First-principles data

MS-PBEl gives Mg3Cu3S4Te2 [P3m1, trigonal] (at 4 GPa) a volume of 21.4 Å³/atom.